{"formula": "Hf₀.₇₅Zr₀.₂₅O₂ in the tetragonal P42/nmc phase", "case": "fully relaxed Hf₂₄Zr₈O₆₄ supercell, one special quasi-random structure", "xc": "r²SCAN+rVV10", "shortest edge length of the pseudo-cubic unit cell [Å]": 5.055, "intermediate pseudocubic lattice constant [Å]": 5.055, "longest pseudocubic lattice parameter [Å]": 5.184}
{"formula": "antipolar orthorhombic (Pbca) Hf0.5Zr0.5O2 with La on 12.5% of the cation sites and compensating vacancies on 3.12% of the O sites", "case": "stress-free, one quasi-random Hf14Zr14La4O62 cell", "xc": "PBEsol", "remark": "not checked against measurements", "shortest edge length of the pseudo-cubic unit cell [Å]": 5.074, "intermediate pseudocubic lattice constant [Å]": 5.150, "longest pseudocubic lattice parameter [Å]": 5.280}
{"formula": "strontium-doped ZrO₂, monoclinic P21/c polymorph, 3.12% cation-site substitution, 1.56% of O sites vacant as compensation", "case": "fully relaxed Zr₃₁SrO₆₃ supercell, one special quasi-random structure", "xc": "LDA", "remark": "not checked against measurements", "shortest edge length of the pseudo-cubic unit cell [Å]": 5.096, "intermediate pseudocubic lattice constant [Å]": 5.194, "longest pseudocubic lattice parameter [Å]": 5.253}
{"formula": "antipolar Pbca phase of ZrO₂ with Fe substituted on 18.8% of the cation sites and 4.69% of the O sites vacant for charge compensation", "case": "fully relaxed Zr₂₆Fe₆O₆₁ supercell, one special quasi-random structure", "xc": "r2SCAN", "remark": "not checked against measurements", "shortest edge length of the pseudo-cubic unit cell [Å]": 5.029, "intermediate pseudocubic lattice constant [Å]": 5.081, "longest pseudocubic lattice parameter [Å]": 5.225}
{"formula": "polar Pca2₁ Hf₀.₅Zr₀.₅O₂ containing Y on 6.25% of cation sites together with compensating O-site vacancies on 1.56% of O sites", "case": "ε_xx = ε_yy = +1% referred to the polar phase's (111) plane, this phase's own lowest-energy orientation, one SQS realization, Hf₁₅Zr₁₅Y₂O₆₃", "xc": "LDA", "remark": "not checked against measurements", "shortest edge length of the pseudo-cubic unit cell [Å]": 5.034, "intermediate pseudocubic lattice constant [Å]": 5.063, "longest pseudocubic lattice parameter [Å]": 5.223}
{"formula": "Pbcn-phase ZrO₂ with Sn substituting 18.8% of the cations", "case": "fully relaxed Zr₂₆Sn₆O₆₄ supercell, one special quasi-random structure", "xc": "r²SCAN+rVV10", "remark": "not checked against measurements", "shortest edge length of the pseudo-cubic unit cell [Å]": 4.973, "intermediate pseudocubic lattice constant [Å]": 5.196, "longest pseudocubic lattice parameter [Å]": 5.657}
{"formula": "HfO₂:Ce (Pca2₁, Ce on 6.25% of cation sites)", "case": "ε_xx = ε_yy = -1% referred to the polar phase's (001) plane, this phase's own lowest-energy orientation, one SQS realization, Hf₃₀Ce₂O₆₄", "xc": "r²SCAN+rVV10", "remark": "not checked against measurements", "shortest edge length of the pseudo-cubic unit cell [Å]": 4.996, "intermediate pseudocubic lattice constant [Å]": 5.107, "longest pseudocubic lattice parameter [Å]": 5.199}
{"formula": "antipolar orthorhombic (Pbca) Hf0.5Zr0.5O2 with Sc on 6.25% of the cation sites and compensating vacancies on 1.56% of the O sites", "case": "clamped to the polar phase's (111) plane at -2% biaxial strain, in its own lowest orientation, one quasi-random Hf15Zr15Sc2O63 cell", "xc": "PBEsol", "remark": "not checked against measurements", "shortest edge length of the pseudo-cubic unit cell [Å]": 4.981, "intermediate pseudocubic lattice constant [Å]": 5.033, "longest pseudocubic lattice parameter [Å]": 5.185}